Computed values

Formula; Symmetry; System; Functional; Remark; Result
WMoSe₄; -; chromium at the tungsten position in a sheet, Cr doping level: 25%; GGA-PBE; doubtful; electron affinity 3.88 eV
anti-NiAs-type NbN; -; (101̄0)-oriented surface, film thickness 10.2 Å; r²SCAN; -; "mean distance to the nearest neighbour 2.170 Å; distance between the film's outermost nuclei 9.060 Å; shortest distance between two atoms 2.136 Å"
PbSnTe₂; P4/mmm; -; MACE-MPA-0 (machine-learned potential); -; highest zone-centre vibration of the computed cell 76.67 cm⁻¹
InGaN2; P3m1; Si substituting for In (site 2 of 4), 8.33% Si; GGA-PBEsol; -; "lattice constant a 3.327 Å; lattice constant c 21.88 Å; mean distance from the doped site to its 4 nearest neighbours 1.774 Å; change in volume per atom -2.159 %"
GaInS₃; R3c; -; optB88-vdW; doubtful: the gap is so narrow that the bands may be inverted; mean electron mass 0.07 m_e
AlGa₄P₄As; Imm2; (100)-oriented surface, film thickness 5.8 Å; GGA-PBEsol; -; electron affinity 5.09 eV
GaBNP; Pmn2₁; -; WC; doubtful: it includes the strain energy of another functional's geometry; energy of formation -0.48 eV/atom
Pb₈SeS₃Te₄; R3̄m; -; GGA-PBEsol; -; energy of formation -0.45 eV/atom